Calculations on intact adsorbed EtOH on amorphous SiO2 with 4.1 OH per nm² (coverage 0.69 per nm²) with r²SCAN on r²SCAN+rVV10 geometries (remark: one small patch, and a learned potential made the glass; the surface is metastable, as it has a lower form) yield a vacuum-level shift upon adsorption (vs. the adsorbate-free surface) of -0.11 eV.